We ran HSE06 hybrid DFT on a neutral missing aluminum atom (v(Al)) in AlCu₂InO₄ [C2/m] (vs. pure elements, 32 atoms/cell) (remark: doubtful: it includes the strain energy of another functional's geometry) and found that its defect formation energy is 9.94 eV.

We ran MGGAC on CaV2O6 [C2/m] and found that its calculated largest eigenvalue gap in the neighborhood of the Fermi level is 3.323 eV and its calculated HOMO-LUMO gap is 3.323 eV.

When a (110)-oriented CaHf₂N₄Sc surface [Imma] (4.6 Å thick film) is calculated with r2SCAN+D3(BJ)-ATM, the E_surf is 1.53 J m-2.

When a chlorine substitutional on oxygen (Cl(O)) in scandium oxyfluoride [P4₁2₁2] (12.5% Cl substitution) is calculated with BEEF-vdW, the net μ_spin per cell is 1 μ_B and the max. atomic spin moment ms is 0.362 μ_B.

When a 2D slab of CaI₆Sr₂ [C2/m] (2-layer-thick film) is calculated with rVV10, the valence band maximum below the vacuum level is 6.74 eV.

When an arsenic substitutional on phosphorus (As(P)) in BaMg₂O₈P₂ [R-3] (25% As substitution) is calculated with GW (G0W0@HSE06), the calculated largest eigenvalue gap in the neighborhood of the Fermi level is 8.311 eV and the calculated HOMO-LUMO gap is 8.311 eV.

We ran DFT-LDA on TiSnPtSe6 [P312] (remark: doubtful: the gap is so narrow that the bands may be crossed or inverted) and found that its calculated energy gap is 0.05 eV.

When the (11-20) surface of Ba2AuCuAs2 [P-6m2] (8.8 Å film) is calculated with GGA-PBEsol, the calculated energy gap is 0.58 eV.